Computed values

Ga2Al3B3N8 (space group Pm) was studied in GGA-PBEsol, where its volume equals 8.8 Å³/atom.
Within GGA-PBEsol, ScCu3In2O6 (space group P-3m1) is found to have a lattice constant a of 3.273 Å and a lattice constant c of 17.22 Å.
Within RPBE+D3, a (101)-oriented KInTe2 surface (space group I4/mcm) (5.7 Å thick layer) is found to have a calculated band gap of 1.86 eV.
Within PBE+D3, a Si substitutional on Al (Si(Al)) in AlB2P3 (space group P3m1) (1-in-4 replacement) is found to have a calculated gap between filled and empty levels of 0.000 eV.
Within vdW-DF-cx, a two-dimensional structure of TaWS2Te2 (space group Cm) (thickness 1 layer) is found to have a formation energy of -0.49 eV/atom.
Ga8AlInAs10 (space group P-4) was studied in PET-OMat-S (machine-learned potential), where its formation energy equals -0.33 eV/atom.
Within r2SCAN+rVV10+SOC, ZrTi3Ge4Si4 (space group C222) (remark: doubtful: it includes the strain energy of another functional's geometry) is found to have an energy of mixing from TiGeSi and ZrGeSi in the F222 structure of 16.91 meV/atom.
ZnInAlO4 (space group Imma) was studied in HSE, where its calculated widest gap near the Fermi level equals 3.887 eV and its calculated gap between filled and empty levels equals 3.887 eV.